Simulation summary

DFT-r2SCAN run on chalcopyrite CdGeP2(100) slab finished: surface formation energy = 0.8 J/m^2
DFT-HSE06 run on ordered SrSe0.25S0.75 (space group No. 221) finished: formation energy per atom = -2.3 eV per atom